Formula	Symmetry	Case	Functional	Remark	Result
alpha-Zn2V2O7	-	-	DFT (r2SCAN)	-	root-mean-square displacement of Zn along one axis at 298 K 0.095 angstrom; root-mean-square displacement of V along one axis at 298 K 0.089 angstrom; root-mean-square displacement of O along one axis at 298 K 0.122 angstrom
RbAu(IO3)4	C2, No. 5	600 K	DFT (r2SCAN)	-	lattice thermal conductivity κ_L of an individual 100 nm crystallite along the a axis 0.74 W/m-K; lattice contribution to the thermal conductivity along b within one grain of size 100 nm 0.38 W/m-K; intragranular κ_lat along the c axis (grain size 100 nm) 0.80 W/m-K
ordered YAs0.8P0.2	I4/m, No. 87	-	DFT (r2SCAN)	-	superconducting Tc (mu* = 0.10) 0.00 K; superconducting Tc (mu* = 0.16) 0.00 K
calcium nickel phosphide Ca2Ni12P7	P-6, No. 174	-	DFT (r2SCAN)	-	Drude plasma frequency 2.5 eV; rms Fermi velocity √⟨v_F²⟩ 0.21 ×10⁶ m/s; N_↑(E_F) + N_↓(E_F) 0.71 per eV per atom; electron-phonon interaction constant λ_el-ph 0.51; transport EPC parameter 0.53; median phonon energy weighted by α_tr²F(ω)/ω 17 meV
Co4N	Pm-3m	at 600 K	DFT (r2SCAN)	-	cubic anharmonic force as a percentage of the harmonic force at classical thermal displacements 27; four-phonon scattering as a percentage of all scattering of heat-carrying phonons 25; coherence contribution to lattice thermal conductivity in percent 6
Ca2Ga2Se2S3	P-3m1, No. 164	300 K	r2SCAN+rVV10	-	κ_lat 9.5 W/m-K; κ_lat without phonon-isotope scattering 9.8 W/m-K; lattice thermal conductivity including grain-boundary scattering (100 nm grains) 5.9 W/m-K; phonon thermal diffusivity 6.0 mm²/s; ρc_v 1.59 MJ/(m³ K); anharmonic phonon line width in % of frequency (heat-capacity-weighted average) 1.0
CaAgSeF	P4/nmm, No. 129	CB electrons	r2SCAN + SOC	-	Seebeck coefficient at 600 K and a carrier concentration of 1e+18 cm⁻³ -436 μV K⁻¹; Seebeck coefficient at 600 K and a carrier concentration of 1e+19 cm⁻³ -244 μV K⁻¹; Seebeck coefficient at 600 K and a carrier concentration of 1e+20 cm⁻³ -90 μV K⁻¹
stannite-type Cu2ZnSnSe4	-	positive charge carriers (holes)	r2SCAN + SOC	The undoped crystal's own electrons and holes change the coefficient by 10 μV/K or more up to 10¹⁹ per cm³ at 300 K, up to 10²⁰ at 600 K and up to 10²⁰ at 900 K, and the second set's often at heavier doping and lower temperature too. Those values, of which some even have their sign reversed, hang on the gap, and on giving electrons and holes the same relaxation time. r2SCAN usually makes a gap too narrow. HSE06 gives these bands a gap of 0.57 eV	Seebeck coefficient at 300 K and a carrier concentration of 1e+18 cm⁻³ -41 μV K⁻¹; Seebeck coefficient at 300 K and a carrier concentration of 1e+19 cm⁻³ 154 μV K⁻¹; Seebeck coefficient at 300 K and a carrier concentration of 1e+20 cm⁻³ 159 μV K⁻¹; Seebeck coefficient at 300 K and a carrier concentration of 1e+21 cm⁻³ 62 μV K⁻¹
Zn2SeS	R3m	-	DFT (r2SCAN)	signs depend on the cell's orientation	piezoelectric polarisation per unit strain, e15 -0.03 C/m2; piezoelectric polarisation per unit strain, e22 -0.04 C/m2; piezoelectric polarisation per unit strain, e31 -0.02 C/m2; piezoelectric polarisation per unit strain, e33 0.08 C/m2
AgCrZrS4	P2/m	at 300 K	DFT (r2SCAN)	-	phonon frequency below which 50% of the heat is carried for a grain size of 100 nm 126 cm^-1; phonon frequency below which 90% of the heat is carried for a grain size of 100 nm 256 cm^-1
Pt2CuIn intermetallic	P4/mmm, No. 123	positive charge carriers (holes)	r2SCAN + SOC	The undoped crystal's own electrons and holes change the coefficient by 10 μV/K or more up to 10²¹ per cm³ at 300 K, up to 10²¹ at 600 K and up to 10²¹ at 900 K, and the second set's often at heavier doping and lower temperature too. Those values hang on the overlap, and on giving electrons and holes the same relaxation time	maximum S²σ/τ at 300 K 0.033 ×10¹⁰ W/(m K² s); maximum S²σ/τ at 600 K 0.086 ×10¹⁰ W/(m K² s); maximum S²σ/τ at 900 K 0.13 ×10¹⁰ W/(m K² s)
PrInO3 perovskite	-	300 K	DFT (r2SCAN)	-	phonon frequency below which 50% of the heat is carried for a grain size of 100 nm 67 cm^-1; phonon frequency below which 90% of the heat is carried for a grain size of 100 nm 319 cm^-1
NASICON-type AgSn2(PO4)3	-	CB electrons	HSE06 + SOC	-	Seebeck coefficient at 600 K and a carrier concentration of 1e+18 cm⁻³ -470 μV K⁻¹; Seebeck coefficient at 600 K and a carrier concentration of 1e+19 cm⁻³ -275 μV K⁻¹; Seebeck coefficient at 600 K and a carrier concentration of 1e+20 cm⁻³ -107 μV K⁻¹
rubidium lead chloride Rb3PbCl5	Pnma, No. 62	-	r2SCAN+rVV10	-	root-mean-square displacement of Rb along one axis at 298 K 0.161 angstrom; root-mean-square displacement of Pb along one axis at 298 K 0.138 angstrom; root-mean-square displacement of Cl along one axis at 298 K 0.164 angstrom
barium copper oxide BaCu2O4	I41/a, No. 88	600 K	DFT (r2SCAN)	-	phonon frequency below which 50% of the heat is carried for a grain size of 100 nm 62 cm^-1; phonon frequency below which 90% of the heat is carried for a grain size of 100 nm 208 cm^-1
NdMoBO6	P21/c, No. 14	-	DFT (r2SCAN)	-	electronic part of the relative permittivity (ε_el) 3.85; ionic dielectric constant ε_ion 9.23; refr. index 1.96; birefringence δ 0.046; R (below E_g) 0.105; electronic polarizability volume 13.1 Å³ per formula unit